PBEsol ΔSCF on r2SCAN+rVV10 geometries run on clean Cu(111), surface Cu atom (bonded to 9 Cu, and to N of the adsorbate; 0.1 Å above the adsorbate-free surface's top heavy atom; one of 2 alike) beside intact adsorbed NF2, surface coverage 1.14 nm⁻² (remark: its lab check passed, but had no case like this) finished: core-level Cu 2p3/2 binding energy (from the Fermi level, calibrated to one measured line) = 932.71 eV, core-level Cu 2p3/2 binding-energy shift (relative to the substrate's own line) = -0.10 eV
ωB97M-V//ωB97X-D3(BJ) run on gas-phase dissociative ionization e⁻ + BCl(NMe2)2 → B(NMe2)2⁺ + Cl + 2 e⁻ (remark: not checked against measurements) finished: thermochemical threshold energy at 0 K = 10.13 eV
rev-vdW-DF2 run on Sb in place of one Co atom 1.9 Å below the ferromagnetic Co(0001) surface (remark: this method missed its lab check on pure metals) finished: substitution energy (Sb taken from gaseous SbH3 minus 3/2 H2, Co returned to ferromagnetic solid Co) = -0.40 eV, segregation energy (from the like site 4.0 Å deep, negative if this site is favored) = 0.24 eV
r2SCAN on HSE06 geometries run on cubic gallium monoarsenide, vacancy–nitrogen defect pair (VGa–NAs), charge -1, spin 1, about Cs symmetry, nucleus: Ga with 4 As at 2.46 to 2.49 Å, 4.5 Å from the atom with the most spin, mean of 2 alike (remark: the isotropic part lacks core polarization; in a test radical the isotropic part was over 25% off the all-electron value) finished: isotropic ⁶⁹Ga hyperfine coupling a = 14.3 MHz, axial ⁶⁹Ga hyperfine coupling b (A∥ = a + 2b) = 5.04 MHz
PBE0-D3(BJ)/SMD//B3LYP-D4 run on HF-assisted hydrolysis of the Si–Ge bond in the SiGe cluster model Si(GeH₃)(OH)₂-GeH₃ in aqueous solution, 3 extra explicit H2O, [etchant] = 1 M, direct route, no adduct (remark: this method missed its lab check) finished: Gibbs energy of the reactant complex relative to the separated reactants (25 °C) = 18.0 kJ/mol, Gibbs energy of the first transition state relative to the separated reactants (Si-O forms, Si-Ge breaks and H transfer, 25 °C) = 81.5 kJ/mol, Gibbs energy of the intermediate relative to the separated reactants (with the bond broken and a new group on the center, 25 °C) = 69.8 kJ/mol, Gibbs energy of the product complex relative to the separated reactants (25 °C) = -57.6 kJ/mol
B2GP-PLYP-D3(BJ)//ωB97X-D3(BJ) run on gaseous HfF4(PMe3), name: tetrafluoro(trimethylphosphine)hafnium (remark: not checked against measurements; the ion is at best metastable; a dipole-bound anion wouldn't show in this basis) finished: adiabatic electron affinity = -0.19 eV
LAK on r2SCAN geometries run on amorphous mixed oxide of indium, gallium and zinc in the atomic proportions 4:1:1, Zn atom (with a share of the trapped electrons; neighbours O at 1.97, 1.98 and 2.47 Å; nearest metal In at 2.53 Å; 2.32 Å from the defect) at interstitial H (charge -1; as a hydroxyl; nearest metals Zn at 2.3 Å, In at 2.5 Å, In at 2.6 Å, In at 2.6 Å and In at 2.8 Å) (remark: such values missed their lab check; a learned potential made the glass; it may ionize in a larger cell; metals trap two of the electrons, and in HSE06 such forms are almost never as stable as charge +1) finished: quadrupole coupling C_Q of ⁶⁷Zn = 38.5 MHz, field-gradient asymmetry η = 0.54
r2SCAN meta-GGA run on β-trisilicon tetranitride, vacancy–oxygen defect pair (VSi–ON), lowest formation energy configuration for each q (remark: not checked against measurements) finished: lowest principal value of the elastic dipole (positive if it expands the crystal) (charge -3, Fermi level at the valence band top) = -0.2 eV, middle principal value of the elastic dipole (positive if it expands the crystal) (charge -3, Fermi level at the valence band top) = 9.5 eV, highest principal value of the elastic dipole (positive if it expands the crystal) (charge -3, Fermi level at the valence band top) = 11.1 eV